DFT results

r²SCAN run on W32Mo32Ni (space group Cm), no spin finished: crystal density = 14.57 g cm⁻³, energy of cohesion = 6.67 eV atom⁻¹, DOS(EF) = 0.446 per eV per atom
r²SCAN run on Gd2AgO4 (space group Cmce) finished: crystal density = 8.18 g cm⁻³, formation energy ΔEcp relative to the most competing phases = 4 meV per atom, energy of cohesion = 5.90 eV atom⁻¹
PBEsol run on NbGeAs (space group P4/nmm) finished: crystal density = 8.00 g cm⁻³, formation energy ΔEcp relative to the most competing phases = -13 meV per atom, DOS(EF) = 0.31 per eV per atom
r²SCAN+rVV10 run on Ba6ZrS8 (space group Fm-3m) finished: crystal density = 3.96 g cm⁻³, formation energy ΔEcp relative to the most competing phases = 46 meV per atom, energy of cohesion = 5.22 eV atom⁻¹
r²SCAN run on Sc3TaN4 (space group Cmmm) finished: crystal density = 7.01 g cm⁻³, formation energy ΔEcp relative to the most competing phases = 35 meV per atom, energy of cohesion = 6.90 eV atom⁻¹, DOS(EF) = 0.21 per eV per atom
r²SCAN+rVV10 run on In4BiAs3 (space group P-43m) finished: crystal density = 6.10 g cm⁻³, formation energy ΔEcp relative to the most competing phases = 37 meV per atom, energy of cohesion = 3.03 eV atom⁻¹, DOS(EF) = 0.00 per eV per atom
r²SCAN run on CsNaSe (space group P4/nmm) finished: crystal density = 3.86 g cm⁻³, formation energy ΔEcp relative to the most competing phases = -46 meV per atom, energy of cohesion = 2.75 eV atom⁻¹
HSE06 run on SrTi2Nb2O6 (space group P4/mmm) finished: crystal density = 5.82 g cm⁻³, formation energy ΔEcp relative to the most competing phases = 50 meV per atom
r²SCAN+rVV10 run on In2MoO6 (space group P321) finished: crystal density = 6.43 g cm⁻³, formation energy ΔEcp relative to the most competing phases = 20 meV per atom, energy of cohesion = 5.13 eV atom⁻¹
r²SCAN+rVV10 run on Hf3Sn (space group P63/mmc) finished: crystal density = 12.80 g cm⁻³, formation energy ΔEcp relative to the most competing phases = 31 meV per atom, energy of cohesion = 6.16 eV atom⁻¹, DOS(EF) = 0.67 per eV per atom
r²SCAN+rVV10 run on NiVTe2 (space group Pmna) finished: crystal density = 6.88 g cm⁻³, formation energy ΔEcp relative to the most competing phases = 15 meV per atom, energy of cohesion = 4.09 eV atom⁻¹, DOS(EF) = 0.20 per eV per atom
r²SCAN run on Li6Cu7 (space group R-3m) finished: crystal density = 4.54 g cm⁻³, formation energy ΔEcp relative to the most competing phases = -5 meV per atom, energy of cohesion = 2.86 eV atom⁻¹, DOS(EF) = 0.32 per eV per atom
r²SCAN+rVV10 run on ZnIn2SnSb4 (space group I-42m) finished: crystal density = 5.69 g cm⁻³, formation energy ΔEcp relative to the most competing phases = 5 meV per atom, energy of cohesion = 2.84 eV atom⁻¹
r²SCAN run on CaScH5 (space group C2/c) finished: crystal density = 2.14 g cm⁻³, formation energy ΔEcp relative to the most competing phases = 34 meV per atom, energy of cohesion = 3.14 eV atom⁻¹
r²SCAN+rVV10 run on cristobalite-type BAsO4 (space group I-4) finished: crystal density = 3.71 g cm⁻³, formation energy ΔEcp relative to the most competing phases = -44 meV per atom, energy of cohesion = 5.28 eV atom⁻¹; vs experiment: density = 3.64 g/cm³
r²SCAN run on RhAg24Sn7 (space group Imm2) finished: crystal density = 9.89 g cm⁻³, formation energy ΔEcp relative to the most competing phases = 83 meV per atom, energy of cohesion = 2.99 eV atom⁻¹, DOS(EF) = 0.31 per eV per atom
r²SCAN run on klockmannite copper(II) selenide (space group P63/mmc) finished: crystal density = 5.96 g cm⁻³, formation energy ΔEcp relative to the most competing phases = 22 meV per atom, energy of cohesion = 3.40 eV atom⁻¹, DOS(EF) = 0.29 per eV per atom; vs experiment: density = 6.122 g/cm³ (klockmannite, 298 K, X-ray density), cohesive energy = 603 kJ/mol (heats of formation)
r²SCAN run on Y4Hf4ON7 (space group R3m), no spin finished: crystal density = 9.56 g cm⁻³, energy of cohesion = 6.97 eV atom⁻¹, DOS(EF) = 0.217 per eV per atom
r²SCAN run on WNi4 (space group I4/m) finished: crystal density = 12.26 g cm⁻³, formation energy ΔEcp relative to the most competing phases = -7 meV per atom, energy of cohesion = 5.36 eV atom⁻¹, DOS(EF) = 0.87 per eV per atom
r²SCAN run on Au2Ga2Sb (space group P-3m1) finished: crystal density = 10.45 g cm⁻³, formation energy ΔEcp relative to the most competing phases = 197 meV per atom, energy of cohesion = 3.01 eV atom⁻¹, DOS(EF) = 0.35 per eV per atom
r²SCAN run on Sc2Ag2Zn15 (space group R-3m) finished: crystal density = 7.37 g cm⁻³, formation energy ΔEcp relative to the most competing phases = 4 meV per atom, energy of cohesion = 2.09 eV atom⁻¹, DOS(EF) = 0.36 per eV per atom
PBEsol run on diiron boride (Fe2B) (space group I4/mcm) finished: crystal density = 7.88 g cm⁻³, formation energy ΔEcp relative to the most competing phases = -53 meV per atom, DOS(EF) = 0.84 per eV per atom; vs experiment: density = 7.38 g/cm³ (tetragonal)
r²SCAN run on Ruddlesden-Popper strontium orthotitanate (space group I4/mmm) finished: crystal density = 5.01 g cm⁻³, formation energy ΔEcp relative to the most competing phases = -11 meV per atom, energy of cohesion = 6.14 eV atom⁻¹; vs experiment: density = 4.7 g/cm³
r²SCAN run on Cr4GaAlC2 (space group P-6m2) finished: crystal density = 6.04 g cm⁻³, formation energy ΔEcp relative to the most competing phases = 1 meV per atom, energy of cohesion = 4.56 eV atom⁻¹, DOS(EF) = 0.46 per eV per atom
r²SCAN run on zinc antimonate (ZnSb2O6) (space group P42/mnm) finished: crystal density = 6.58 g cm⁻³, formation energy ΔEcp relative to the most competing phases = -117 meV per atom, energy of cohesion = 4.19 eV atom⁻¹; vs experiment: density = 6.73 g/cm³ (ordoñezite, calculated from X-ray cell)
r²SCAN run on Nb15OsB16 (space group Cmm2) finished: crystal density = 8.07 g cm⁻³, formation energy ΔEcp relative to the most competing phases = 32 meV per atom, energy of cohesion = 7.16 eV atom⁻¹, DOS(EF) = 0.32 per eV per atom
r²SCAN run on Gd3YO6 (space group R-3) finished: crystal density = 7.00 g cm⁻³, formation energy ΔEcp relative to the most competing phases = 15 meV per atom, energy of cohesion = 7.07 eV atom⁻¹
r²SCAN+U run on Mg3NiO4 (space group I4/mmm) finished: crystal density = 4.39 g cm⁻³, formation energy ΔEcp relative to the most competing phases = -4 meV per atom
r²SCAN run on Pd2Te3 (space group R-3m) finished: crystal density = 8.18 g cm⁻³, formation energy ΔEcp relative to the most competing phases = 23 meV per atom, energy of cohesion = 3.33 eV atom⁻¹, DOS(EF) = 0.37 per eV per atom
revTPSS run on SrMg4Ga2 (space group Cmmm) finished: crystal density = 3.27 g cm⁻³, DOS(EF) = 0.41 per eV per atom
r²SCAN0 run on Ba11Sr4LuO16 (space group I4/mmm) finished: crystal density = 6.14 g cm⁻³, formation energy ΔEcp relative to the most competing phases = 71 meV per atom
r²SCAN run on Hf7Ti16IrO48 (space group P1) finished: crystal density = 6.01 g cm⁻³, formation energy ΔEcp relative to the most competing phases = 50 meV per atom, energy of cohesion = 6.97 eV atom⁻¹